According to N12, Ni2PtFeSi5 in Imm2 has a magnetic moment per atom of 0.02 μB/atom.